gaseous SbCl2Br, name: bromodichloroantimony | binary-encounter-Bethe (BEB) theory on G0W0 levels//ωB97X-D3(BJ) (remark: not checked against measurements) | total electron ionization cross section at 12 eV: 0.492 Å² | total electron ionization cross section at 15 eV: 2.92 Å² | total electron ionization cross section at 20 eV: 6.93 Å² | total electron ionization cross section at 30 eV: 11.9 Å² | total electron ionization cross section at 50 eV: 15.2 Å² | total electron ionization cross section at 70 eV: 15.4 Å²
amorphous Ga-Zn-O with Ga:Zn = 1:2, Zn atom (neighbours O at 1.93, 1.98, 2.07 and 2.08 Å; nearest metal Zn at 2.81 Å), melt-quench model no. 6, without defects | HSE06 ΔSCF on r²SCAN geometries (remark: not checked against measurements; a learned potential made the glass) | Zn 2p XPS binding energy shift vs. the mean over Zn atoms in the defect-free film: 0.58 eV
isolated slab with 8 metal-atom layers built from bulk ferroelectric Pca21 Hf₀.₅Zr₀.₅O₂ in the (010) orientation, polar axis along c, alternating Hf and Zr planes, 2 H₂O adsorbed per 27 Å² surface cell on each side | r²SCAN+rVV10 (remark: not checked against measurements) | surface stress component parallel to the 5.06 Å lattice vector (positive = tensile): -1.12 N/m | surface stress component perpendicular to the 5.06 Å axis (positive in tension): -1.57 N/m | shear surface stress along the 5.06 Å cell edge (absolute value): 0.13 N/m
baddeleyite (ZrO₂), Sn substituting for Zr (Sn_{Zr}), net magnetization 0 μB (q = 0), 1 μB (q = -1) | r²SCAN (remark: one charge is never the lowest (negative U); the host also self-traps holes; such values missed their lab check) | emission linewidth at 0 K for hole capture by the -1 charge state: 0.60 eV